4H-SiC, substitutional ruthenium impurity at the silicon site, 4H polytype, charge -1, spin 1/2, on the hexagonal site of Si, about Cs symmetry, nucleus: Si with 4 C at 1.85 to 1.90 Å, 3.09 Å from the atom with the most spin, mean of 2 alike
functional: PBEsol on HSE06 geometries
remark: the isotropic part lacks core polarization
²⁹Si Fermi contact term: -17.4 MHz
axial spin-dipolar term b of the ²⁹Si A-tensor (A∥ = a_iso + 2b): -1.10 MHz

Si-I, complex formed by an oxygen interstitial defect and selenium on a lattice site, charge +1, spin 1/2, about Cs symmetry, nucleus: Si with 3 Si at 2.33 to 2.35 Å and 1 Se at 2.59 Å, with the most spin, mean of 2 alike
functional: r2SCAN on HSE06 geometries
remark: probably depends on the cell's size; the isotropic part lacks core polarization
²⁹Si Fermi contact term: -66.1 MHz
axial spin-dipolar term b of the ²⁹Si A-tensor (A∥ = a_iso + 2b): -18.3 MHz

β-Si3N4 in P63/m, B on Si's site next to Si on N's site, charge +1, spin 1/2, on the N site with 3 Si at a mean 1.73 Å, about C1 symmetry, nucleus: Si with 4 N at 1.71 to 1.86 Å, 2.83 Å from the atom with the most spin
functional: HSE06 hybrid DFT
remark: the isotropic part lacks core polarization
²⁹Si Fermi contact term: -15.8 MHz
axial spin-dipolar term b of the ²⁹Si A-tensor (A∥ = a_iso + 2b): -1.27 MHz